First-principles data

Task: estimate the RPBE result for V_Ta-mediated Mo_Ta diffusion in body-centered cubic tantalum metal (path: the lowest for long-range travel) (remark: the same calculation in PBEsol missed its lab check).
Answer: minimum eigenvalue of ΔP_ij = P_ij(saddle) − ⟨P_ij(ground state)⟩, averaged over orientations, P being the elastic dipole tensor (positive for expansion) 0.6 eV, middle principal value of the elastic dipole difference between the transition state and the orientational average of the ground state, positive for expansion 1.8 eV and largest principal value of the saddle-point elastic dipole tensor relative to the orientationally averaged ground-state dipole tensor (positive for lattice expansion) 1.8 eV

Task: estimate the HSE06 result for a defect pair of Al substituting for Ga and a Ga monovacancy (Al_Ga–V_Ga) in wurtzite gallium(III) nitride (space group P6₃mc) (charge -2, spin 1/2, about C1 symmetry, nucleus: N with 3 Ga at 1.92 to 1.93 Å, with the most spin).
Answer: N_p↑ − N_p↓ in the atom's PAW sphere 0.543 electrons

Task: estimate the r2SCAN-D4/SMD//B3LYP-D4 result for the wet-etch step in which HCl in water breaks the Si-O bond of the SiO₂ cluster model SiF₃-OSi(OH)₃ (extra explicit H2O: 3, etchant: 1 mol/L, preassociated, mechanism: associative) (remark: this method missed its lab check; in ωB97M-V/SMD it lies below a neighboring minimum, so is no barrier from that side).
Answer: Gibbs free energy of the second transition state (H transfer) relative to the separated reactants at 25 °C 50.9 kJ mol⁻¹

Task: estimate the PBEsol ΔSCF on r2SCAN+rVV10 geometries result for a surface Mo atom (bonded to 10 Mo, and to N of the adsorbate; 0.1 Å above the adsorbate-free surface's top heavy atom) beside intact adsorbed SiMe3(NMe2) on adsorbate-free Mo (110) facet (surface concentration Γ = 0.89 nm⁻²) (remark: its lab check passed, but had no case like this; at best metastable, as a reacted form is lower).
Answer: Mo 3d5/2 core-level binding energy (CLBE, Fermi-level reference, aligned to one measured peak) 227.79 eV and Mo 3d5/2 core-level shift with respect to the substrate line -0.10 eV

Q: What does RPBE//rev-vdW-DF2 give for the reaction Ti(C2H5)Br3* + H* → TiBr3* + C2H6* on Al-terminated Al3Ti(110)?
A: The activation energy relative to the separately adsorbed reactants is 0.57 eV.

Q: What does r2SCAN ΔSCF give for an O atom (of a hydroxyl; neighbours Zn at 1.98 Å (which has 4 O), Zn at 1.99 Å (5 O), In at 2.13 Å (5 O); H at 1.030 Å; 1.03 Å from the defect) at interstitial H (charge +1; as a hydroxyl; nearest metals Zn at 2.4 Å, Zn at 2.5 Å, Zn at 2.6 Å, Ga at 2.6 Å and In at 2.6 Å) in melt-quenched amorphous InGaZnO₄ (quench rate 270 K/ps) (remark: a learned potential made the glass; without the cell's charged background, about 0.2 eV higher per unit of positive charge)?
A: The O 1s core-level binding energy shift relative to the O average in the defect-free film is 0.93 eV.

Task: estimate the CCSD(T)//PBE0-D3(BJ) result for the gas-phase reaction Zn(OiPr)2 + H2O → Zn(OH)(OiPr) + iPrOH (remark: not checked against measurements; the saddle lies below the separated products; the reactants first form a complex; the barrier from the reactants' complex may be much higher).
Answer: ΔH‡ (298 K), one step, relative to separated reactants -26.4 kJ mol⁻¹

Q: What does r2SCAN give for a Si vacancy near the interface of HfO2/SiO2 on Si0.75Ge0.25(001) strained to Si (1.7 Å into the Si0.75Ge0.25 from interface 1, the upper (001) face of Si0.75Ge0.25 against SiO2, at a site bonded to 1 Ge + 3 Si) (remark: one site in one model; a nearby site is lower; a lower state of another sort isn't counted; includes a wider rearrangement of the stack; not converged with the cell's size; the same calculation in HSE06 missed its lab check)?
A: The effective U for charge state -1 is 0.52 eV.

Task: estimate the r2SCAN ΔSCF on r2SCAN+rVV10 geometries result for a C atom (in C2H6Al; bonded to 3 H and Al; one of 2 alike) of reacted AlMe3 (split into C2H6Al (on O) and CH3 (on Si)) on dried amorphous SiO2, with strained, exposed Si and 1.4 free OH per nm² (coverage 0.69 per nm²) (remark: its lab check passed, but had no case like this; one small patch, and a learned potential made the glass; the surface is metastable, as it has a lower form; other products may be lower).
Answer: C 1s core-level binding energy (CLBE, from the surface's pre-adsorption vacuum level, aligned to one measured peak) 288.93 eV

Task: estimate the r2SCAN+rVV10 result for a free-standing (001) film of 2 cation layers cut from monoclinic (P21/c) ZrO2 (bare) (remark: the same calculation in HSE06 missed its lab check; it may have no barrier to the lower form; only metastable; the k-mesh can miss a band edge).
Answer: ionization energy from the bulk VBM averaged over both surfaces 7.21 eV

Task: estimate the r2SCAN result for an O atom (bonded to 2 In and 1 Ga; 3.77 Å from the defect) at interstitial H (charge -1; as H on metal; nearest metals In at 1.8 Å, Ga at 1.8 Å, In at 3.1 Å, Ga at 3.1 Å and In at 3.4 Å) in amorphous In-Ga-Zn oxide (In:Ga:Zn = 3:1:1) (remark: not checked against measurements; a learned potential made the glass; usually not the lowest form at this charge; without the cell's charged background, about 0.2 eV higher per unit of positive charge; with the core hole its sign may differ).
Answer: O 1s XPS binding energy shift (initial-state approximation) referenced to the mean of all O sites in the defect-free film -0.79 eV and change in the atom's initial-state O 1s binding energy on introducing the defect -0.58 eV

Task: estimate the HISS result for interstitial Ir in zinc-blende GaAs (space group F-43m) (net spin 1 μB at charge 0 and 0 μB at charge -1).
Answer: total mass-weighted distortion ΔQ (0/-1) 5.68 amu^½ Å and maximum atomic displacement between charge states 0 and -1 0.32 angstrom